When non-crystalline Si0.79B0.13Mg0.08O0.59N0.85 is calculated with r²SCAN with HSE06's shift (remark: a learned potential made the glass), the index of refraction (n) for 633 nm light is 1.809. We ran r²SCAN with HSE06's shift on non-crystalline SnO2-SiO2 (molar ratio 70:30) (remark: a learned potential made the glass) and found that its index of refraction (n) for 633 nm light is 1.906.